* monoclinic hafnia [P2₁/c], point defect V_Hf, spin-polarized, total moment 1 μB at charge state +1 and 0 μB at charge state 0: DFT-HSE06 (remark: the same atoms are lower as another defect; from an extrapolated curve; such values missed their lab check) relaxation energy in charge state +1, from the equilibrium geometry of charge state 0 1.11 eV, Huang-Rhys parameter for charge state +1, from the relaxed geometry of charge state 0 33